With r²SCAN, we obtain for Sr2LaIrO6 (C2/m) a largest spin moment within a sphere of 0.83 μB.
Calculations on YPdIn3 (Pnma) with r²SCAN yield an electrons per atom (filled shells, In 5p) of 2.1 and a band centre from the Fermi level (filled shells, In 5p) of -3.02 eV.
With r²SCAN, we obtain for TiV5Cr6 (Immm, no. 71) a mean Bader basin volume (Ti) of 10.6 Å³, a mean Bader basin volume (V) of 12.0 Å³ and a mean Bader basin volume (Cr) of 14.7 Å³.
Calculations on RaPb3Se4 (Cmmm, no. 65) with r2SCAN+rVV10 shifted to the HSE06 gap yield a computed onset above band gap of 0.22 eV, an onset of direct absorption at 10 per μm of 2.14 eV, a direct absorption at 589 nm of 8.8 per μm and an efficiency of an ideal solar cell 0.5 μm thick by direct absorption of 27.2 %.
With r²SCAN, we obtain for ScNi4Si (Cmmm, no. 65) an elastic constant (C44) of 65.6 GPa, an elastic constant (C55) of 95.5 GPa and an elastic constant (C66) of 80.3 GPa.
Calculations on La4Ru2Ag5 (P2/m) with r²SCAN yield a mean Bader basin volume (La) of 23.0 Å³, a mean Bader basin volume (Ru) of 22.6 Å³ and a mean Bader basin volume (Ag) of 26.3 Å³.
With r²SCAN, we obtain for MnPt5 (C2/m) an elastic constant (C46) of 14.8 GPa.
Calculations on C18H10Cl2N4O4 (P-1) with r2SCAN+rVV10 yield an energy of formation of -0.12 eV/atom.